DFT results

Q: What does WC give for Al2AsP (space group P-4m2) (remark: doubtful: it includes the strain energy of another functional's geometry)?
A: The energy of mixing from AlAs and AlP in the F-43m structure is 6.616 meV/atom.